Calculated properties

At the GGA-PBEsol level, CuCo2CrO4 (space group #12) (+1% biaxial strain in (001), no Poisson relaxation) shows a calculated band gap of 0.00 eV.
According to LDA, SnSi7 (space group #146) (in the unit cell of GeSi7) has a density of states N(E) averaged over approximately EF ± 0.2 eV of 0.127 states/eV per atom.
According to GGA-PBEsol, cubic dirubidium sulfide has a Voigt-Reuss-Hill Poisson ratio ν_VRH of 0.302, a longitudinal wave velocity of the polycrystalline aggregate of 3.083 km/s, a transverse acoustic velocity vT in polycrystalline form of 1.641 km/s and a Debye temperature derived from elastic moduli of 162.8 K.
According to GGA-PBE, Fe2Co4PbSi (space group #166) has a volume of 12.7 Å³ per atom.
At the GGA-PBEsol level, Mn3Co6Ga2Ge (space group #164) shows a lattice constant a of 3.987 Å, a c lattice constant of 9.765 Å, a ρ_calc of 9.024 g/cm^3 and an average nearest-neighbor distance of 2.425 Å.
At the SevenNet-l3i5 (machine-learned potential) level, TaSi3C2Ge2 (space group #35) (at p = 5 GPa) shows a volume of 15.2 Å³ per atom.
According to GGA-PBEsol, HfSnO4 (space group #65) has a ρ_calc of 8.122 g/cm^3, an average nearest-neighbor distance of 2.073 Å, a lattice constant a of 6.774 Å, a b lattice parameter of 6.825 Å, a c lattice constant of 3.195 Å and a minimum distance from Sn to any other atom of 2.073 Å.
According to LDA, KMgSb (space group #129) (-4.5% equibiaxial strain in (110)) (remark: doubtful) has an ε∞ (isotropic average) of 7.772 and a n∞ (orientational average) of 2.788.